First-principles data

Formula  Symmetry  System  Functional  Remark  Result
MoPt  Pmma  (110) surface, 8.1 Å film  HSE  doubtful: it includes the strain energy of another functional's geometry  surface energy γ 3.03 J m-2
TiPo  P6$_{3}$/mmc  -  DFT-LDA  -  DOS within ~0.4 eV of E$_{F}$ 0.937 states/eV per atom
Zn3Al2Sn3N8  P-4  Sc substituting for Al (site 2 of 2), 1 in 4  DFT-LDA  doubtful: it includes the strain energy of another functional's geometry  energy of substitution -0.29 eV
Sn$_{3}$Ti$_{5}$  P6$_{3}$/mcm  -  vdW-DF2  -  DOS within ~0.4 eV of E$_{F}$ 0.978 states/eV per atom
BaCu2InS4  I-42m  neutral Ba vacancy, 32-atom cell  GGA-PBEsol  doubtful: the average over energy may be far from the value at the Fermi level itself, and can even change the other way  DOS within ~0.4 eV of E$_{F}$ 0.428 states/eV per atom
Mo$_{4}$P$_{3}$As$_{5}$  Cm  neutral P antisite on the Mo site (P$_{Mo}$) (next to 5 As and 3 P), 36-atom cell, from the pure elements  r²SCAN  -  E$_{form}$ 3.05 eV
MnCs$_{2}$Br$_{6}$(110) surface  Fm-3m  11.2 Å film  PBEsol+DMFT  -  largest persistent d-electron local moment in the paramagnet 3.441 μ_B; largest instantaneous d-electron local moment 3.640 μ_B
Sc$_{3}$GeS$_{2}$  P-3m1  -  HSE12+SOC  -  DOS within ~0.2 eV of E$_{F}$ 0.247 states/eV per atom
Ga$_{4}$Pt$_{3}$Sr  P4/mmm  -  GGA-PBEsol  -  DOS within ~0.4 eV of E$_{F}$ 0.431 states/eV per atom; Voigt–Reuss–Hill shear modulus 24.47 GPa; aggregate Young's modulus Y (VRH) 68.44 GPa; elastic constant C$_{11}$ 149.2 GPa; elastic constant C$_{12}$ 77.35 GPa; elastic constant C$_{13}$ 104.5 GPa
TiAl3-type InPd$_{3}$  I4/mmm  Sn on the In site (Sn$_{In}$), 1 in 8  GGA-PBEsol  -  energy of substitution -0.32 eV
Zr3PtN  Cmcm  neutral Zr vacancy (14-fold site), 30-atom cell  HSE  -  DOS within ~0.4 eV of E$_{F}$ 0.482 states/eV per atom
Ca$_{2}$BaBr$_{6}$  P-31m  -  r2SCAN+D3(BJ)+SOC  doubtful: it includes the strain energy of another functional's geometry  ΔH$_{f}$ -2.55 eV atom⁻¹
Bi$_{2}$AlSe$_{4}$  Pbam  -  MACE-MPA-0 (machine-learned potential)  -  ΔH$_{f}$ -0.48 eV atom⁻¹
tungsten tetraboride (WB$_{4}$)  Immm  -  GGA-PBEsol  -  ΔH$_{f}$ -0.16 eV atom⁻¹
LiRbCsSb  P2$_{1}$/m  -  revTPSS  doubtful  directionally averaged hole effective mass (harmonic mean) 2.239 mₑ
CuHf$_{3}$  P4/mmm  Ni on the Cu site (Ni$_{Cu}$), 1 in 8  r²SCAN  -  cell parameter a 3.148 Å; lattice parameter c 7.810 Å; doped-site bond distance d$_{avg}$, averaged over the 12 nearest neighbours 2.915 Å; ΔV$_{atom}$/V$_{atom}$ -0.474 %
V$_{2}$HfP(100) surface  Cmcm  6.7 Å film  MACE-MPA-0 (machine-learned potential)  -  surface energy γ 2.39 J m-2
RhCu8  I4/mmm  (110) surface, 21.5 Å film  PET-MAD-S 1.6 (machine-learned potential)  -  surface energy γ 1.77 J m-2
Al$_{5}$Co$_{4}$Ru  Cmmm  -  GGA-PBEsol  -  DOS within ~0.4 eV of E$_{F}$ 0.408 states/eV per atom
MnBi$_{2}$PdO$_{6}$  R3  -  LC-ωPBE  not the ground state  theoretical largest E$_{g}$ near the Fermi energy 6.797 eV; theoretical highest occupied to lowest unoccupied eigenvalue gap 6.797 eV; max. atomic spin moment m$_{s}$ 2.799 μ_B
Sr3MnN3  P63/m  -  HISS  -  max. atomic spin moment m$_{s}$ 1.689 μ_B
BaSb2B2O7  R32, rhombohedral  Zn at the B position, 1 in 6  GGA-PBEsol  -  energy of substitution 4.23 eV
PtSc$_{6}$Te$_{2}$(10-10) surface  P-62m  6.7 Å film  GGA-PBEsol  -  surface energy γ 1.02 J m-2
Zn$_{6}$Cu$_{2}$Mg  C2/m  -  HSE  doubtful: it includes the strain energy of another functional's geometry  ΔH$_{f}$ -0.02 eV atom⁻¹